crystal  case  method  remark  length of the new O-H bond in the product [Å]
amorphous SiO$_2$ slab with an areal density of 4.1 OH per nm²  etch step (*O)SiF3 + HF(g) → *OH + SiF4(g) (HF breaking the last Si-O back bond; once the site has reacted with 2 HF), Si site with initial d(Si–F) = 1.56, 1.57, 1.57 Å and d(Si–O) = 1.60 Å, 1.45 nm² supercell  r2SCAN+rVV10  one patch of a glass that a learned potential made; one site of one small amorphous model; the surface is metastable, as it has a lower form  0.97